Calculated properties

## TbPtC₂ (Amm2, orthorhombic)
MS-B86bl results
remark: doubtful: it includes the strain energy of another functional's geometry
E_f: -0.28 eV/atom